Task: estimate the HSE06 result for C substituting for Si (C_Si) in β-Si3N4 (charge -3, spin 1/2, about C1 symmetry, nucleus: Si with 4 N at 1.72 to 1.77 Å, 2.92 Å from the atom with the most spin) (remark: this charge is never the stable one).
Answer: net unpaired spin inside the atomic Voronoi polyhedron 0.015 electrons, spin-up minus spin-down s occupation in the atom's PAW sphere 0.003 electrons, net p-electron spin within the atom's projector augmented-wave sphere 0.005 electrons and d contribution to the site's PAW-sphere spin magnetisation 0.003 electrons

Q: What does PBE0-D3(BJ)//ωB97X-D3(BJ) give for the gas-phase ion-pair formation e⁻ + SiH3(NHMe) → SiH3⁻ + NHMe⁺ (rearranged) + e⁻ (remark: not checked against measurements)?
A: The thermodynamic threshold energy at 0 K is 8.65 eV.

Q: What does r²SCAN+rVV10 give for 12.5% Ce-substituted monoclinic HfO2, P21/c, with dopant layers occupying successive neighbouring cation planes perpendicular to c of the polar phase (stress-free, Hf28Ce4O64 cell)?
A: The Ce effective coordination number is 6.7, the average bond length of Ce is 2.255 Å, the Hf effective coordination number is 6.7, the average bond length of Hf is 2.132 Å, the O effective coordination number is 3.4 and the average bond length of O is 2.145 Å.

Q: What does r²SCAN+rVV10 give for the ligand transfer F* + Si(CH3)4 → CH3* + SiF(CH3)3, which hands CH3 to a top La atom (originally bonded to 9 F) on LaF3 (0001) (1.33 nm² cell) (remark: this method missed its lab check on barriers; other bonds change too)?
A: The reverse barrier height referenced to the adsorbed products is 0.27 eV.

Task: estimate the RPBE result for L12 PdCu3 (Pm-3m) (remark: not checked against measurements).
Answer: Sharvin conductance per unit area through the (001) plane 0.840 ×10¹⁵ S/m², Sharvin conductance per unit area through the (110) plane 0.908 ×10¹⁵ S/m², Sharvin conductance per unit area through the (111) plane 0.884 ×10¹⁵ S/m² and average Sharvin conductance per unit area over all plane orientations 0.878 ×10¹⁵ S/m²

Q: What does r²SCAN on r²SCAN+rVV10 geometries give for reacted O3 (split into 3 × O (on Al and Ni)) on bare, unpassivated (110) NiAl (coverage 1.08 per nm²) (remark: other products may be lower)?
A: The work function Φ of the adsorbate/substrate system is 5.08 eV.

Q: What does PBE0-D3(BJ)//ωB97X-D3(BJ) give for Cl⁺ fragment ion production via e⁻ + BFCl → BF + Cl⁺ + 2e⁻ in the gas phase (remark: not checked against measurements)?
A: The thermodynamic threshold energy at 0 K is 16.13 eV.

Task: estimate the r²SCAN+rVV10 result for perovskite SrHfO3 with 2 substitutional Sc_Hf and 1 V_O in 8 formula units (lowest arrangement found, stress-free, space group Pm, pseudocubic axes a ≤ b ≤ c) (remark: not checked against measurements; includes local shifts around the defects).
Answer: mean Hf polar displacement along the a axis 0.000 Å, average Hf polar off-centering along b 0.021 Å, c component of the average Hf polar displacement 0.015 Å and point-charge polarization with formal ionic charges 2.1 μC/cm2